Calculated properties

compound & system & functional & remark & result \\
\hline
Si-I & Pt$_{Si}$–F$_{i}$, net spin 1 μB at charge 0 and 0 μB at charge -1, in a metastable form at charge 0 & r2SCAN meta-GGA & such barriers missed their lab check, and real ones can be far lower & Marcus-theory energy barrier to electron capture, initial charge 0 0.25 eV; hole capture barrier from Marcus theory (initial charge state -1) 0.14 eV \\
H abstraction from CH$_3$OH* forming CH$_2$OH* and H* on Mo(110) functionalized with 2.3 acac per nm² & 1.75 nm² cell, acac: acetylacetonate & optB88-vdW//rev-vdW-DF2 & the same calculation in rev-vdW-DF2 missed its lab check on clean surfaces' barriers; the layer has a lower arrangement that the search missed; the barrier may be too high, as the path starts above the reactants' lowest state; the clean surface's cell may differ in width & ΔE$_a$,app (covered − clean), with gas-phase reference states 0.53 eV \\